Simulation summary

alpha-cristobalite SiO2 (101) surface carrying 4.9 × 10¹⁴ single silanols/cm², band of the bend of OH bonded to La (one mode per cell) at the reacting site after the step La-O-H* + HfCl4 → La-O-HfCl3* + HCl (earlier: LaCp3 binds at O-H and loses Cp as CpH, then H2O replaces the grafted group's Cp with OH, releasing CpH (twice)), 1.6 nm² supercell
functional: rev-vdW-DF2
remark: such values missed their lab check in r2SCAN+rVV10; the product may have lower forms; less sure, as it couples to atoms that were held
harmonic frequency ω: 443 cm-1